crystal; system; method; remark; log10 γ (γ = reaction probability per collision) at 250 °C
amorphous HfO2 with 6.7×10¹⁴ OH/cm²; "reaction OH* + OctPO3H2 → C8H18O3P* + H2O (with further changes of bonds; OctPO3H2 = octylphosphonic acid), supercell area 2.39 nm², p_gas = 10 Pa"; transition-state theory on HSE06-D3(BJ)//r2SCAN+rVV10; "r2SCAN+rVV10 missed its lab check on sticking probabilities; a lower path may exist; no saddle was found; one patch of a glass that a learned potential made; with estimated vibrations"; 0.0